With LDA, we obtain for Pb on the Nb site in C15 Cr2Nb (1 out of 8) (remark: doubtful: it includes the strain energy of another functional's geometry) a substitution energy of 1.38 eV.
With r2SCAN, we obtain for Zr on the La site in orthorhombic LaNi4Si in Cmmm (1 out of 6) a substitution energy of -0.20 eV.
Calculations on Si on the As site (next to 1 Al and 3 Ga) in tetragonal Al3As8Ga5 in P-4m2 (1 out of 32) with LDA (remark: doubtful: it includes the strain energy of another functional's geometry) yield a substitution energy of 1.53 eV.
Calculations on Cd on the Ag site (next to 8 Ag and 4 Ga) in tetragonal Ag6GaSn in P4/mmm (1 out of 24) with HSE06 (remark: doubtful: it includes the strain energy of another functional's geometry) yield a substitution energy of -0.08 eV.
With PET-OMat-S (machine-learned potential), we obtain for Be on the Ge site in β-molybdenum digermanide (1 out of 18) a substitution energy of 0.49 eV.
With PBEsol, we obtain for S on the O site (site 6 of 8) in monoclinic Ge2HfO8Sn in Pm (1 out of 32) a substitution energy of 3.85 eV.
Calculations on Zr on the Au site in tetragonal AuPd2 in I4/mmm (1 out of 9) with r2SCAN+SOC (remark: doubtful: it includes the strain energy of another functional's geometry) yield a substitution energy of -3.62 eV.
Calculations on P substituting for N in Mo3N2 in R-3m (1 in 14) with PBEsol yield a substitution energy of 1.83 eV.
With LDA, we obtain for Cr on the Ti site (site 2 of 2) in gamma-trititanium pentoxide (1 out of 12) (remark: doubtful: it includes the strain energy of another functional's geometry) a substitution energy of 3.23 eV.
Calculations on Cd on the Ti site in tetragonal O5Ti4 in I4/m (1 out of 16) with PET-MAD-S 1.6 (machine-learned potential) yield a substitution energy of 3.80 eV.
With MACE-MPA-0 (machine-learned potential), we obtain for Cd substituting for Ga in GaAl3As2Sb2 in P3m1 (1 in 4) a substitution energy of 0.36 eV.
With r2SCAN, we obtain for As substituting for Te (site 2 of 2) in Cd7S2Se3Te2 in Cm (1 in 6) a substitution energy of 1.33 eV.
With HSE06, we obtain for Lu on the La site in double perovskite FeLaNaO6W (1 out of 4) a substitution energy of 0.38 eV.
With MACE-MPA-0 (machine-learned potential), we obtain for Hg substituting for Au in Ti3Ni2Au3 in P-62m (1 in 9) a substitution energy of 0.68 eV.
With r2SCAN+SOC, we obtain for Ge on the Si site in tetragonal Mg3Si2 in P4/mbm (1 out of 16) (remark: doubtful: it includes the strain energy of another functional's geometry) a substitution energy of -0.25 eV.
With PBEsol, we obtain for As on the Cu site in chalcostibite copper antimony disulfide in Pnma (1 out of 8) a substitution energy of 2.33 eV.